DFT results

- CaSiP2 (001) surface (No. 92), terminated by 2 P, with Ca beneath, from the bulk band edges: HSE ionization energy 5.57 eV
- C20H44Li2N4 (100) surface (No. 2), terminated by H (out of 3 H), with 2 H (out of 3 H) and CH beneath, from the bulk band edges: r2SCAN+rVV10 ionization energy 3.56 eV
- Cu4SiP8 (110) surface (No. 88), Cu-terminated, with P, Cu and P beneath, from the bulk band edges: r²SCAN ionization energy 5.63 eV
- ordered HgSn0.5Si0.5P2 (110) surface (No. 82), HgSiP2-terminated, with P beneath, from the bulk band edges: r²SCAN ionization energy 5.40 eV
- orthorhombic antiperovskite Sr3SiO (001) surface, terminated by 2 Sr, with Sr beneath, from the bulk band edges: r2SCAN+rVV10 ionization energy 1.89 eV
- zircon-type lutetium arsenate (101) surface, Lu-terminated, with 2 O beneath, from the bulk band edges: r²SCAN ionization energy 6.36 eV
- kesterite SnBeCu2Se4 (110) surface, terminated by a half-occupied layer of Se, with CuBe beneath, from the bulk band edges: HSE ionization energy 6.17 eV
- MnRb3H5 (100) surface (No. 140), Rb-terminated, with 2 H beneath, from the bulk band edges: HSE ionization energy 3.97 eV
- Cu2Te2O5Cl2 (001) surface (No. 81), Cu2O2-terminated, with 2 Cl beneath, from the bulk band edges: r²SCAN ionization energy 7.11 eV
- AgGaTeSe (Cc), (11-1) surface, ending in Ag over Se, from the bulk band edges: r2SCAN+rVV10 ionization energy 5.36 eV
- ordered Ba2SiTe2.5Se1.5 (100) surface (No. 1), terminated by Te (out of TeSe), with Ba2SiTe2 beneath, from the bulk band edges: r2SCAN+rVV10 ionization energy 5.50 eV
- BaYCuTe3 (Cmcm), (130) surface, ending in Cu over Ba, from the bulk band edges: r2SCAN+rVV10 ionization energy 4.03 eV
- Ba5Ru2O11 (010) surface (No. 15), terminated by Ba (out of Ba3Ru2), with O, 4 O, Ba2Ru2 (out of Ba3Ru2) and 2 O beneath, from the bulk band edges: HSE ionization energy 4.25 eV
- beta-tungsten trioxide (101) surface (No. 60), terminated by 0.5 W (out of WO), with W0.5O (out of WO), 2 O, 2 O, WO, WO and 2 O beneath, from the bulk band edges: r²SCAN ionization energy 8.54 eV
- MgCaOS (010) surface (No. 29), CaS-terminated, with MgO beneath, from the bulk band edges: HSE ionization energy 5.74 eV
- SrSiTeO6 (0001) surface (No. 149), terminated by a half-occupied layer of Sr, with 3 O beneath, from the bulk band edges: HSE ionization energy 5.19 eV
- MoGd3O7 (011) surface (No. 19), terminated by a half-occupied layer of O, with 2 O, O, 3 O, 2 Gd, Gd2Mo2, 2 Gd, 3 O, O, 2 O, 2 O and O beneath, from the bulk band edges: r2SCAN+U ionization energy 5.27 eV
- RhSr4O6 (11-20) surface (No. 167), terminated by 2 Sr, with 2 O beneath, from the bulk band edges: r²SCAN ionization energy 2.85 eV
- Cu2SiSe3 (Cc), (13-3) surface, ending in Cu2SiSe3 over Cu2SiSe3, from the bulk band edges: HSE ionization energy 5.85 eV
- NbLa3O7 (001) surface (No. 20), O-terminated, with O and LaNb beneath, from the bulk band edges: HSE ionization energy 6.62 eV
- mixed-valence perovskite AuCsI3 (001) surface, terminated by a half-occupied layer of Cs, with I beneath, from the bulk band edges: r2SCAN+rVV10 ionization energy 4.81 eV
- MgSrGe (101) surface (No. 62), SrGe-terminated, with Sr beneath, from the bulk band edges: HSE ionization energy 2.61 eV
- CuAg2PSe4 (001) surface (No. 82), terminated by Ag (out of AgCu), with 2 Se beneath, from the bulk band edges: HSE ionization energy 5.34 eV
- double perovskite WNiCa2O6 (001) surface, Ca2O2-terminated, with 2 O beneath, from the bulk band edges: r2SCAN+U ionization energy 4.81 eV